* β-Si3N4(0001) with 6.0 NH2 and 6.0 NH per nm², reaction N-H* + SiH2I2 → N-SiHI2* + H2 (first ligand exchange), 1.50 nm² cell: r²SCAN+rVV10 Si–N interatomic distance for the new bond in the product structure 1.68 angstrom